First-principles data

Compound & Space group & System & Theory & Result \\
\hline
RhPtSn & Pnma & element: Sn & PBEsol, harmonic & lowest zone-centre optic phonon wavenumber calculated with PBEsol (negative when imaginary) 51 1/cm; PBEsol wavenumber of the highest mode at q = 0 with no LO-TO correction 208 1/cm; minimum phonon wavenumber over wave vectors that double the unit cell (DFT-PBEsol, negative when imaginary) 30 1/cm; most negative phonon frequency (PBEsol, 0 if no imaginary modes) 0 1/cm; upper edge of the PBEsol phonon spectrum 217 1/cm; PBEsol mean phonon frequency ⟨ω⟩ 129 1/cm \\
Zr2ONCl2 & R3m & - & PBEsol, harmonic & lowest zone-centre optic phonon wavenumber calculated with PBEsol (negative when imaginary) 107 1/cm; PBEsol wavenumber of the highest mode at q = 0 with no LO-TO correction 580 1/cm; minimum phonon wavenumber over wave vectors that double the unit cell (DFT-PBEsol, negative when imaginary) -200 1/cm; most negative phonon frequency (PBEsol, 0 if no imaginary modes) -200 1/cm; upper edge of the PBEsol phonon spectrum 590 1/cm \\
CsYZnTe$_{3}$ & #63 & element: Cs & PBEsol, harmonic & lowest zone-centre optic phonon wavenumber calculated with PBEsol (negative when imaginary) 25 1/cm; PBEsol wavenumber of the highest mode at q = 0 with no LO-TO correction 195 1/cm; minimum phonon wavenumber over wave vectors that double the unit cell (DFT-PBEsol, negative when imaginary) 11 1/cm; most negative phonon frequency (PBEsol, 0 if no imaginary modes) 0 1/cm; upper edge of the PBEsol phonon spectrum 202 1/cm; PBEsol mean phonon frequency ⟨ω⟩ 98 1/cm \\
NdRe$_{6}$Si$_{2}$ & #139 & - & PBEsol, harmonic & lowest zone-centre optic phonon wavenumber calculated with PBEsol (negative when imaginary) 105 1/cm; PBEsol wavenumber of the highest mode at q = 0 with no LO-TO correction 424 1/cm; minimum phonon wavenumber over wave vectors that double the unit cell (DFT-PBEsol, negative when imaginary) 45 1/cm; most negative phonon frequency (PBEsol, 0 if no imaginary modes) 0 1/cm; upper edge of the PBEsol phonon spectrum 430 1/cm; PBEsol mean phonon frequency ⟨ω⟩ 189 1/cm \\
Li$_{2}$TaP$_{2}$ & #164 & - & PBEsol, harmonic & lowest zone-centre optic phonon wavenumber calculated with PBEsol (negative when imaginary) 182 1/cm; PBEsol wavenumber of the highest mode at q = 0 with no LO-TO correction 470 1/cm; minimum phonon wavenumber over wave vectors that double the unit cell (DFT-PBEsol, negative when imaginary) 53 1/cm; most negative phonon frequency (PBEsol, 0 if no imaginary modes) 0 1/cm; upper edge of the PBEsol phonon spectrum 499 1/cm; PBEsol mean phonon frequency ⟨ω⟩ 286 1/cm \\
half-Heusler ThNiSn & - & element: Sn & PBEsol, harmonic & lowest zone-centre optic phonon wavenumber calculated with PBEsol (negative when imaginary) 148 1/cm; PBEsol wavenumber of the highest mode at q = 0 with no LO-TO correction 155 1/cm; minimum phonon wavenumber over wave vectors that double the unit cell (DFT-PBEsol, negative when imaginary) 65 1/cm; most negative phonon frequency (PBEsol, 0 if no imaginary modes) 0 1/cm; upper edge of the PBEsol phonon spectrum 165 1/cm; PBEsol mean phonon frequency ⟨ω⟩ 124 1/cm \\
ordered K$_{0.5}$Na$_{0.5}$MgF$_{3}$ & #146 & - & PBEsol, harmonic & lowest zone-centre optic phonon wavenumber calculated with PBEsol (negative when imaginary) 32 1/cm; PBEsol wavenumber of the highest mode at q = 0 with no LO-TO correction 503 1/cm; minimum phonon wavenumber over wave vectors that double the unit cell (DFT-PBEsol, negative when imaginary) 45 1/cm; most negative phonon frequency (PBEsol, 0 if no imaginary modes) 0 1/cm; upper edge of the PBEsol phonon spectrum 569 1/cm; PBEsol mean phonon frequency ⟨ω⟩ 255 1/cm \\
KAgBi$_{2}$S$_{4}$ & #12 & element: Ag & PBEsol, harmonic & lowest zone-centre optic phonon wavenumber calculated with PBEsol (negative when imaginary) 25 1/cm; PBEsol wavenumber of the highest mode at q = 0 with no LO-TO correction 260 1/cm; minimum phonon wavenumber over wave vectors that double the unit cell (DFT-PBEsol, negative when imaginary) 16 1/cm; most negative phonon frequency (PBEsol, 0 if no imaginary modes) 0 1/cm; upper edge of the PBEsol phonon spectrum 279 1/cm; PBEsol mean phonon frequency ⟨ω⟩ 133 1/cm \\
LiMg$_{2}$Pt$_{2}$ & #71 & - & PBEsol, harmonic & lowest zone-centre optic phonon wavenumber calculated with PBEsol (negative when imaginary) 75 1/cm; PBEsol wavenumber of the highest mode at q = 0 with no LO-TO correction 542 1/cm; minimum phonon wavenumber over wave vectors that double the unit cell (DFT-PBEsol, negative when imaginary) 15 1/cm; most negative phonon frequency (PBEsol, 0 if no imaginary modes) 0 1/cm; upper edge of the PBEsol phonon spectrum 551 1/cm; PBEsol mean phonon frequency ⟨ω⟩ 203 1/cm \\
ordered Ba$_{0.5}$Ca$_{0.5}$Ni$_{2}$P$_{2}$ & #123 & - & PBEsol, harmonic & lowest zone-centre optic phonon wavenumber calculated with PBEsol (negative when imaginary) 84 1/cm; PBEsol wavenumber of the highest mode at q = 0 with no LO-TO correction 341 1/cm; minimum phonon wavenumber over wave vectors that double the unit cell (DFT-PBEsol, negative when imaginary) 47 1/cm; most negative phonon frequency (PBEsol, 0 if no imaginary modes) 0 1/cm; upper edge of the PBEsol phonon spectrum 352 1/cm; PBEsol mean phonon frequency ⟨ω⟩ 213 1/cm \\
SmCo2P2 (samarium cobalt phosphide) & No. 139 & - & PBEsol, harmonic & lowest zone-centre optic phonon wavenumber calculated with PBEsol (negative when imaginary) 153 1/cm; PBEsol wavenumber of the highest mode at q = 0 with no LO-TO correction 376 1/cm; minimum phonon wavenumber over wave vectors that double the unit cell (DFT-PBEsol, negative when imaginary) 108 1/cm; most negative phonon frequency (PBEsol, 0 if no imaginary modes) 0 1/cm; upper edge of the PBEsol phonon spectrum 402 1/cm; PBEsol mean phonon frequency ⟨ω⟩ 240 1/cm \\
dolomite-type BaTi(BO$_{3}$)$_{2}$ & - & - & PBEsol, harmonic & lowest zone-centre optic phonon wavenumber calculated with PBEsol (negative when imaginary) 83 1/cm; PBEsol wavenumber of the highest mode at q = 0 with no LO-TO correction 1220 1/cm; minimum phonon wavenumber over wave vectors that double the unit cell (DFT-PBEsol, negative when imaginary) 32 1/cm; most negative phonon frequency (PBEsol, 0 if no imaginary modes) 0 1/cm; upper edge of the PBEsol phonon spectrum 1385 1/cm; PBEsol mean phonon frequency ⟨ω⟩ 495 1/cm \\